Computed values

| Crystal | Space group | System | Theory | Result |
|---|---|---|---|---|
| ZnIr₃Y₂ | R3̄m, rhombohedral | neutral missing Y atom, supercell of 24 atoms | HSE | electronic density of states near the Fermi level (within about 0.4 eV) 0.532 states/eV per atom |
| Au₅Hf₃ | P4/mmm, tetragonal | neutral antisite Au on the Hf sublattice (10-fold site), supercell of 32 atoms | r²SCAN | average outward movement of the atoms coordinating the defect site 0.037 Å; maximum change in position of a host atom 0.047 Å |
| GaAu₂Mn | Fm3̄m, cubic | - | r²SCAN | C12 116.6 GPa; C44 37.39 GPa; largest atomic spin magnetic moment 4.267 μ_B; Voigt-Reuss-Hill Poisson ratio ν_VRH 0.446 |
| CaLaCo4 | F-43m | - | PBEsol+DMFT | long-time d-shell moment in the paramagnet (maximum over sites) 0.521 μ_B; maximum instantaneous local moment of a d shell 1.496 μ_B |
| PtIrYSi₂(100) surface | P4/nmm, tetragonal | thickness t = 10.2 Å | PET-MAD-S 1.6 (machine-learned potential) | surface energy σ 1.80 J/m^2 |
| Pd₄LaSe₂ | P4₂/mnm, tetragonal | S dopant on a Se site, 1 out of 8 | TM | electronic density of states near the Fermi level (within about 0.4 eV) 0.494 states/eV per atom |
| NbTi5C6 | P2/m | neutral C vacancy (site 1 of 4), 24-atom cell | HSE | electronic density of states near the Fermi level (within about 0.4 eV) 0.213 states/eV per atom |
| In₄TaTi₅ | P4/mmm, tetragonal | - | GGA-PBEsol | C33 159.0 GPa; C44 76.34 GPa; Voigt-Reuss-Hill Poisson ratio ν_VRH 0.318; speed of sound (longitudinal, polycrystalline) 4.712 km/s; isotropic aggregate VS 2.434 km/s; elastic Debye temperature θD 307.9 K |